Computed values

Zr on Si's site near the interface of orthorhombic Hf0.5Zr0.5O2(100) on amorphous SiO2, 1.1 Å into the amorphous SiO2 from interface 1, at a site bonded to 4 O by TASK (remark: one site in one model; the same calculation in HSE06 missed its lab check) -> effective correlation energy U (charge 0) 4.97 eV
YAG (YAG) [Ia-3d], Cu_Y defect by r2SCAN with HSE06 band edges (remark: such peaks were too low in GaN; this method missed its lab check on levels) -> emission peak if radiative (hole capture at charge -2) 2.93 eV
a-SiO2 slab with a surface OH concentration of 4.1 per nm², reaction O-H* + O-GeMe3* → (O)2GeMe2* + CH4 (later ligand exchange; following O-H* + GeMe4 → O-GeMe3* + CH4; the grafted Ge is bonded to one O of the surface), A_cell = 1.45 nm² by r2SCAN+rVV10 (remark: not checked against measurements; one patch of a glass that a learned potential made) -> reaction energy (to the separated products) -0.22 eV, reaction energy (to the adsorbed products, before desorption) -0.35 eV, desorption energy of the gaseous product 0.12 eV
Sc(Me-amd)3 adsorbed on Sc/Si-terminated ScSi(010) (axes c < a < b), Me-amd: N,N'-dimethylacetamidinate by detailed balance with unit sticking on rev-vdW-DF2 (remark: this method missed its lab check on binding energies) -> log10 of the desorption rate constant in s⁻¹ (200 °C) -19.2, log10 of the desorption rate constant in s⁻¹ (300 °C) -11.8, log10 of the desorption rate constant in s⁻¹ (400 °C) -6.7
amorphous Ga-Zn oxide (Ga:Zn = 5:1), Ga atom (bonded to 4 O; 3.87 Å from the defect) at an O vacancy with one H 2.1 Å away (charge -1; as H on metal; the missing O was bonded to 3 Ga; the metals nearest to the vacant site are Ga at 1.5 Å, Ga at 1.6 Å, Ga at 2.1 Å, Ga at 3.2 Å and Zn at 3.3 Å) by HSE06 on r2SCAN geometries (remark: such values missed their lab check; a learned potential made the glass; metals trap two of the electrons) -> quadrupole coupling C_Q of ⁷¹Ga 21.6 MHz
H-Si(111) surface with each top Si atom singly terminated, etch step (*Si)3Si(OCH3) + HF(g) → (*Si)2SiF(OCH3) + *SiH (HF breaking the Si-Si back bond), A_cell = 1.15 nm² by r2SCAN+rVV10 -> length of the new Si-F bond in the product 1.62 Å, length of the new Si-H bond in the product 1.50 Å
silicon carbodiimide nitride [Aea2], Fe_C defect by hybrid DFT (HSE06) (remark: less sure for a partly filled d or f shell; the carriers may be the host's own; a charge may not be stable; the host's gap may be too narrow; this method missed its lab check) -> transition level above valence band (-1/-3) 4.43 eV, transition level below conduction band (-1/-3) 1.35 eV
bare Rh(111) surface, Si atom (in Cl3Si; bonded to 3 Cl, and to 2 Rh of the surface) of the adsorbed product of the step SiCl4 → SiCl3* + Cl*, areal coverage of 1.01 per square nanometer by PBEsol ΔSCF on r2SCAN+rVV10 geometries (remark: its lab check passed, but had no case like this; the product may have lower forms) -> core-level Si 2p3/2 binding energy (from the Fermi level, calibrated to one measured line) 101.39 eV